DFT results

crystal	space group	theory	low-frequency dielectric constant
MoV$_3$O$_6$	#146	r²SCAN+U+rVV10, with HSE06's ε∞	14.4
sodium hexahydroxyplatinate (Na$_2$Pt(OH)$_6$)	#147	r²SCAN+rVV10	5.9